Calculated properties

Formula & System & Functional & Binding energy (positive if they attract) (Ta_Hf(+1) + Y_Hf(0) → Ta_Hf–Y_Hf(+1)) [eV] & Binding energy (positive if they attract) (Ta_Hf(+1) + Y_Hf(-1) → Ta_Hf–Y_Hf(0)) [eV] & Binding energy (positive if they attract) (Ta_Hf(0) + Y_Hf(-1) → Ta_Hf–Y_Hf(-1)) [eV] & Binding energy (positive if they attract) (Ta_Hf(-1) + Y_Hf(-1) → Ta_Hf–Y_Hf(-2)) [eV] \\
\hline
m-HfO2 & Y_Hf–Ta_Hf complex & PBE0 & 0.13 & 0.31 & 0.08 & -0.13 \\